{"formula": "clean β-Ga2O3(010) surface", "case": "surface Ga atom (bonded to 3 O, and to N of the adsorbate; 0.2 Å below the adsorbate-free surface's top heavy atom; one of 3 alike) beside intact adsorbed Hf(NMe2)4, adsorbed at an areal density of 0.73/nm²", "xc": "r²SCAN ΔSCF on r²SCAN+rVV10 geometries", "remark": "its lab check passed, but had no case like this; the surface is metastable, as it has a lower form; partly dissociated, with a bond stretched by over 18%; a bond of the surface opens", "core-level Ga 2p3/2 binding-energy shift (relative to the substrate's own line) [eV]": -0.14, "initial-state part of the Ga 2p3/2 shift (relative to the substrate's own line) [eV]": 0.10, "final-state (screening) part of the Ga 2p3/2 shift (relative to the substrate's own line) [eV]": -0.24}